First-principles data

hexagonal potassium fluorozirconate (P-62m, No. 189) by DFT-PBEsol => mass density 3.808 g/cm^3, avg. NN distance rNN 2.239 Å, cell parameter a 6.417 Å, lattice constant c 3.466 Å, mean bond length between the Zr site and its 9 nearest neighbours 2.178 Å [measured: K2ZrF6 (monoclinic, C2/c): density = 3.48 g/cm³ (293 K)]
monoclinic Al₈N₄P₂SbAs (Cm, No. 8) by DFT-r2SCAN => mass density 3.586 g/cm^3, avg. NN distance rNN 2.093 Å, cell parameter a 29.18 Å, b 3.083 Å, lattice constant c 5.503 Å, ∠(a, c) of the conventional cell 96.98 °
tetragonal NbPt₂Al₅ (I4/mmm, No. 139) by DFT-r2SCAN => mass density 8.380 g/cm^3, avg. NN distance rNN 2.592 Å, cell parameter a 4.074 Å, lattice constant c 14.75 Å, mean bond length between the Pt site and its 12 nearest neighbours 2.740 Å
orthorhombic TaAsS (Immm, No. 71) by DFT-r2SCAN => mass density 9.070 g/cm^3, avg. NN distance rNN 2.537 Å, cell parameter a 3.560 Å, b 5.024 Å, lattice constant c 11.79 Å, mean bond length between the S site and its 4 nearest neighbours 2.647 Å
monoclinic TiPtAg₂ (P2₁/m, No. 11) by DFT-r2SCAN => mass density 11.60 g/cm^3, avg. NN distance rNN 2.648 Å, cell parameter a 4.843 Å, b 4.674 Å, lattice constant c 5.804 Å, ∠(a, c) of the conventional cell 91.82 °
HfNb5MoN7 (I4mm) by DFT-r2SCAN => mass density 9.180 g/cm^3, avg. NN distance rNN 2.186 Å, cell parameter a 3.090 Å, lattice constant c 31.71 Å, mean bond length between the Mo site and its 6 nearest neighbours 2.215 Å
tetragonal MgSc₃Pt₂ (P4/mmm, No. 123) by DFT-r2SCAN => mass density 7.874 g/cm^3, avg. NN distance rNN 2.876 Å, cell parameter a 3.390 Å, lattice constant c 10.08 Å, mean bond length between the Pt site and its 8 nearest neighbours 2.853 Å
rhombohedral Ga₄NAs₂Bi (R3m, No. 160) by DFT-r2SCAN => mass density 6.181 g/cm^3, avg. NN distance rNN 2.305 Å, cell parameter a 3.924 Å, lattice constant c 39.39 Å, mean bond length between the Bi site and its 4 nearest neighbours 2.681 Å
rhombohedral In₃Al₄As₄P₃ (R3m, No. 160) by DFT-r2SCAN => mass density 4.167 g/cm^3, avg. NN distance rNN 2.469 Å, cell parameter a 4.076 Å, lattice constant c 70.21 Å, mean bond length between the P site and its 4 nearest neighbours 2.481 Å
trigonal Ti₃PtS₆Se₂ (P3m1, No. 156) by r2SCAN+D3(BJ) => mass density 4.713 g/cm^3, avg. NN distance rNN 2.434 Å, cell parameter a 3.477 Å, lattice constant c 23.19 Å, mean bond length between the Ti site and its 6 nearest neighbours 2.451 Å
triclinic CuAgN₂C₂O₂ (P-1, No. 2), P-1 chemical order, 0% hetero-pairs by r2SCAN+D3(BJ) => mass density 4.504 g/cm^3, avg. NN distance rNN 1.459 Å, cell parameter a 5.371 Å, b 6.430 Å, lattice constant c 6.624 Å
cubic potassium fluorosilicate by DFT-PBEsol => mass density 2.782 g/cm^3, avg. NN distance rNN 1.967 Å, cell parameter a 8.071 Å, mean bond length between the K site and its 12 nearest neighbours 2.870 Å [measured: density = 2.66 g/cm³ (cubic), a = 8.134 Å (hieratite)]